According to DFT-PBE, the point defect Ta_{Ti} (site 1 of 2) in ordered Hf0.25Zr0.25Ti0.5S2 in Pm (1 in 4) (remark: doubtful: the moment doesn't fit the electron count, so bands are partly filled on this k-mesh) has a net spin magnetisation per cell of 0.845 Bohr magnetons and a maximum local spin moment of 0.331 Bohr magnetons. According to DFT-PBEsol, the (0001) surface plane of Ni9Al2Ge (nickel aluminum germanide) in P-3m1 (18.3 Å film) has a WF of 4.95 eV. According to DFT-PBEsol, a (001)-oriented η-AuSn4 surface in Ccce (13.0 Å film) has a WF of 4.25 eV. According to DFT-r2SCAN, the point defect As_{Ge} (next to 2 Ge and 2 Si) in ordered Si0.5Ge0.5 in I-4m2 (6.67% As) has a calculated maximum bandgap in the neighbourhood of the Fermi energy of 0.709 eV and a calculated highest occupied to lowest unoccupied eigenvalue gap of 0.000 eV. Experiment gives Si0.5Ge0.5 (alloy, amorphous) an optical gap of 1.45 eV (film, hydrogenated a-Si,Ge:H, about 50 at.% Ge, glow discharge, Tauc plot). According to DFT-r2SCAN, the (001) surface plane of SrZrO3 (strontium zirconium oxide) in Pnma (5.8 Å film) has a surface energy γ of 1.22 J m⁻². At the PET-MAD-S 1.6 (machine-learned potential) level, Cu2ZrP2 (copper zirconium phosphide) in P-3m1 shows a formation energy from the elements of -0.76 eV/atom. At the RPBE level, the (110) surface of IrNiSi2 in Pmm2 (6.7 Å film) shows a density of states within about 0.2 eV of the Fermi energy of 0.400 states/eV per atom. At the DFT-PBE level, Al3InN4 in C2/m shows a theoretical density of 5.414 g/cc, an average nearest-neighbor distance of 2.048 angstrom, a cell parameter a of 9.959 angstrom, a b of 2.988 angstrom, a c of 5.267 angstrom and a lattice angle β of the conventional cell of 99.77 deg. At the HSE03 level, the point defect Al_{Si} (site 3 of 3) in HfSiC2 in P3m1 (1 in 9) shows a calculated maximum bandgap in the neighbourhood of the Fermi energy of 1.099 eV and a calculated highest occupied to lowest unoccupied eigenvalue gap of 0.000 eV. According to DFT-PBEsol, the (110) surface plane of TiCoCuAl intermetallic in Pmm2 (4.4 Å film) has a density of states within about 0.2 eV of the Fermi energy of 1.011 states/eV per atom. At the HSE06@PBE level, a (001)-oriented ordered Ge0.5Si0.5O2 surface in P21 (7.0 Å film) shows an IP of 9.42 eV. At the DFT-PBE level, the point defect Se_{I} in Ba2OI2 in Ibam (25% Se) shows a net spin magnetisation per cell of 1 Bohr magnetons and a maximum local spin moment of 0.425 Bohr magnetons.